Calculated properties

formula  space group  system  method  density of states within about 0.4 eV of the Fermi level [states/eV per atom]
MgLa2Pd3As4  P-4m2  neutral La vacancy defect, 40-atom cell  optB88-vdW  0.362